| Compound | Functional | Remark | 0 K dissociation energy [eV] |
|---|---|---|---|
| gas-phase dissociation MgCp(SiMe3)⁺ → MgCp⁺ + SiMe3 | ωB97M-V//ωB97X-D3(BJ) | not checked against measurements | 1.68 |
| gas-phase dissociation V(NtBu)Br3⁻ → V(NtBu)Br2 + Br⁻ | ωB97M-V//ωB97X-D3(BJ) | not checked against measurements; the double hybrid and the other functionals disagree | 2.54 |